First-principles data

Task: estimate the DD-PBE0 on HSE06 geometries result for Ta_Hf in ordered Hf0.5Zr0.5O2 (Pc, no. 7) (polar orthorhombic phase, Hf and Zr in alternate (001) planes, charge -1, spin 1, about C1 symmetry, nucleus: O with 2 Zr at 2.03 to 2.17 Å and 1 Hf at 2.10 Å, 3.57 Å from the atom with the most spin).
Answer: a_iso(¹⁷O) -5.50 MHz, anisotropic ¹⁷O hyperfine coupling constant b (A∥ = a + 2b) -1.08 MHz, ¹⁷O CQ 1.44 MHz and N↑ − N↓ in the atom's Voronoi cell 0.027 electrons

Task: estimate the r2SCAN result for an O atom (bonded to 2 In and 1 Ga; to 3 In and 1 Ga without the defect; 3.06 Å from the defect) at an O vacancy (charge 0; the missing O was bonded to 1 In and 2 Ga; nearest metals In at 1.4 Å, Ga at 1.8 Å, Ga at 2.3 Å, In at 3.5 Å and In at 3.5 Å) in amorphous multicomponent oxide with In, Ga and Zn cations in a mole ratio of 3:1:1 (remark: not checked against measurements; a learned potential made the glass; it may ionize in a larger cell; with the core hole its sign may differ).
Answer: initial-state O 1s core-level binding energy shift relative to the O average in the defect-free film -0.24 eV and ΔEB(O 1s, initial state) with respect to the same site in the defect-free cell 0.02 eV

Q: What does rev-vdW-DF2 give for substitutional Zr at a lattice site 4.5 Å below the stepped Rh(211) surface?
A: The h_Zr above the clean-surface top atomic plane is -4.52 Å, the deviation of the zirconium atom from the regular lattice position is 0.03 Å, the Zr–Rh nearest-neighbour distance is 2.72 Å, the Bader charge on Zr is 1.56 e and the maximum relaxation distance of any host atom is 0.09 Å.

Q: What does PBEsol ΔSCF on r2SCAN+rVV10 geometries give for a surface Hf atom (bonded to 6 O, and to N of the adsorbate; 1.0 Å below the adsorbate-free surface's top heavy atom) beside intact adsorbed HfCp(NMe2)3 on hydroxylated monoclinic HfO2(001), with 7.6 bridging OH per nm² (coverage 0.95 per nm²) (remark: its lab check passed, but had no case like this; partly dissociated, with a bond stretched by over 18%; its calibration, in a metal, may not carry over; at best metastable, as a reacted form is lower; less sure for a transition metal in a compound)?
A: The binding energy Eb of the hafnium 4f7/2 level with respect to the vacuum level of the surface without adsorbates (calibrated to one measured line) is 21.03 eV.

Q: What does rev-vdW-DF2 give for the reaction HfNF* + H* → HfN* + HF* on Hf/N-terminated HfN(100) (remark: this method missed its lab check; freeing the products takes more than this barrier; a lower minimum lies just before the saddle; only an estimate, as no saddle converged; a reactant or product has no intact minimum)?
A: The ETS − EIS, with the reactants adsorbed separately as the initial state is 2.72 eV.

Task: estimate the r2SCAN+rVV10//rev-vdW-DF2 result for AlCl3F on aluminum-terminated D0₂₃-structured ZrAl3(110) (remark: the same calculation in rev-vdW-DF2 missed its lab check; some starts fell apart, so it may be short-lived).
Answer: ΔE_form (ref. Al(s), HCl(g), HF(g), H2(g)) -7.26 eV

Task: estimate the r2SCAN molecular dynamics result for one impact of a neutral 50 eV Ar atom on clean Si0.5Ge0.5(100) with the p(2×2) buckled-dimer reconstruction (impact at θi = 55°, aimed 1.65 Å off the topmost Ge and 1.99 Å off Ge lying 1.5 Å below the top, slab held at 0 K, depths counted downward from the highest host atom, negative above it) (remark: one trajectory, not a mean).
Answer: instantaneous projectile kinetic energy (t = 121.2 fs) 34.95 eV

Task: estimate the PBEsol on rescaled r2SCAN geometries result for fluorine trapped by the molybdenum vacancy in MoC (P-6m2, no. 187) (remark: not checked against measurements).
Answer: log10 of the vacancy concentration per host atom required to trap 50% of the F at 100 °C -52.8, log10 of the vacancy concentration per host atom required to trap 50% of the F at 400 °C -29.6 and log10 of the vacancy concentration per host atom required to trap 50% of the F at 800 °C -18.8

Q: What does HSE06 ΔSCF on r2SCAN+rVV10 geometries give for an N atom (in C4H12N2Sn; bonded to 2 C and Sn, and to Al of the surface) of reacted Sn(NMe2)4 (split into C4H12N2Sn (on Al and N), C2H6N (on Al and N) and C2H6N (on Al)) on clean AlN(10-10) (at a coverage of 0.59/nm²) (remark: not checked against measurements; other products may be lower)?
A: The N 1s core-level shift relative to N bonded to 2 C and Sn in gas-phase Sn(NMe2)4 is -0.63 eV.

Task: estimate the r2SCAN result for H_O (one H on an O site) in amorphous In-Ga-Mg oxide with In:Ga:Mg = 1:1:1 (q = 0, d(H–Ga) = 1.61 Å, d(H–In) = 2.15 Å, d_min(H···O) = 2.73 Å) (remark: a learned potential made the glass).
Answer: Bader charge of H -0.46 e

Q: What does r2SCAN+rVV10 give for polar orthorhombic Hf0.5Zr0.5O2 (space group Pca2_1) with 3.12% of the cations replaced by Ge and 3.12% by Ce (0 GPa, one Hf15Zr15GeCeO64 quasirandom supercell, lowest of the unconstrained ferroelectric switching paths found, 32 formula units)?
A: The transition-state volume per cation is 33.79 Å^3 and the theoretical VBM–CBM gap (at the transition state) is 2.52 eV.

Task: estimate the PBEsol ΔSCF on r2SCAN geometries result for the Ti_Ga–Ca_Ga center in beta-Ga2O3 (C2/m, no. 12) (charge 0, on the Ga site with 6 O at 1.94 to 2.07 Å, atom: Ca with 6 O at 2.15 to 2.35 Å, part of the defect) (remark: such values missed their lab check, which had only other elements).
Answer: Ca 2p XPS chemical shift vs. Ca on the Ga site (q = -1) 0.56 eV

Task: estimate the LAK on r2SCAN geometries result for a Zn atom (bonded to 4 O at 1.92 to 2.02 Å) in amorphous GaZnO_x (Ga/Zn = 1/5) (melt-quench model no. 7, without defects) (remark: such values missed their lab check; a learned potential made the glass).
Answer: C_Q (e²qQ/h) of ⁶⁷Zn 26.0 MHz

Q: What does r2SCAN give for diffusion of the pair of substitutional Ge and a vacancy on Al sites in bulk Al3Sc (remark: this method missed its lab check)?
A: The migration energy (Em) is 1.22 eV.

Task: estimate the RPBE + defect scattering theory result for interstitial F in CuAl (C2/m) (having pushed one Cu off its site, cell with β = 125°) (remark: not checked against measurements; less reliable, as a host atom has left its site).
Answer: direction-averaged residual resistivity per atomic percent in the dilute limit 13.1 μΩ cm per at.%

Task: estimate the rev-vdW-DF2 result for an ordered monolayer of the amine C12H27N (R-NH2 → RNH2*, R = dodecyl) on bare (001) face of tetragonal W2N adopting the β-Mo2N structure (coverage 5.46 molecules nm⁻², 1 per surface cell) (remark: this kind of calculation missed its lab check; such changes were mostly too negative; its size may be too small, as electrons can leak through the layer).
Answer: Φ_coated − Φ_uncoated -2.59 eV